AlC₂TaTi₂ (space group No. 194) was studied in r2SCAN, where its unscreened Drude plasma energy equals 3.06 eV, its position of the lowest plasmon resonance equals 18.35 eV, its solar absorptance of an opaque sample equals 47 %, its daylight transmittance of a 10 nm film equals 25 %, its width of the hyperbolic region equals 0.00 eV and its mean imaginary dielectric constant ε₂ due to interband transitions at wavelengths of 800 to 2500 nm equals 31. Within r2SCAN, Fe₇Si (space group No. 139) is found to have a NN Fe–Fe separation of 2.44 angstrom and a nearest-neighbour Fe–Si distance of 2.47 angstrom.